Calculated properties

bare TiN(100) slab, reaction EtSH → SEt* + H* (by S-H scission, with the H going to the surface's N; EtSH = ethanethiol), A = 1.16 nm² per cell / r2SCAN+rVV10 / transition-state Bader charge of the reacting Ti atom 1.86 e / transition-state Bader charge of the reacting N atom -1.74 e / transition-state Bader charge of the reacting S atom -0.42 e / transition-state Bader charge of the reacting H atom 0.27 e